DFT results

β-Si3N4(0001) surface terminated with 6.0 F and 6.0 NH per nm², ligand transfer F* + AlCl3 → Cl* + AlFCl2, which hands Cl to a top Si atom (originally bonded to 3 N and 1 F), 1.50 nm² supercell by RPBE//r²SCAN+rVV10 (remark: r2SCAN+rVV10 missed its lab check on barriers; a higher saddle may lie on the way; the saddle covers only part of the step; the saddle may be that of another motion) => forward activation barrier starting from the adsorbed reactant 0.82 eV, energy of the TS referenced to the separated reactants 0.75 eV, reverse barrier from the adsorbed products 0.40 eV, largest cumulative energy rise from any state to a later one on the reaction and desorption pathway 0.82 eV
clean AlN(000-1)-(2×2) with Al adatoms, reaction C3H8(g) → CH(CH3)2* + H* (dissociative adsorption; CH(CH3)2 goes to the Al adatom and H to the N rest atom) at an adatom and the nearest rest atom (bare Al and bare N), 1.00 nm² supercell by HSE06-D3(BJ)//r²SCAN+rVV10 (remark: r2SCAN+rVV10 missed its lab check on barriers) => surface reaction barrier from the adsorbed reactant, E_act 1.13 eV, apparent barrier referenced to separated reactants 0.36 eV, activation energy of the reverse reaction 2.85 eV
α-cristobalite SiO2(101) with an F coverage of 4.9 nm⁻², ligand transfer F* + Sn(CH3)4 → CH3* + SnF(CH3)3, which hands CH3 to a top Si atom (originally bonded to 3 O and 1 F), 1.63 nm² supercell by rev-vdW-DF2//r²SCAN+rVV10 (remark: r2SCAN+rVV10 missed its lab check on barriers) => forward activation barrier starting from the adsorbed reactant 1.72 eV, energy of the TS referenced to the separated reactants 1.38 eV, reverse barrier from the adsorbed products 1.65 eV, largest cumulative energy rise from any state to a later one on the reaction and desorption pathway 1.72 eV
otherwise H-passivated Ge(001)-2×1 surface, reaction SiH2CH3* + H* → SiH2* + CH4(g) (elimination from an adsorbed fragment; the group's CH3 leaves with the other site's H) at neighbouring atoms of two dimers in one row (Ge-SiH2CH3 and Ge-H), 2.56 nm² supercell by rev-vdW-DF2//r²SCAN+rVV10 (remark: not checked against measurements; a lower path may exist; a spin crossing wasn't calculated; a state with two lone dangling bonds may have a lower, spin-polarized form) => energy barrier 2.24 eV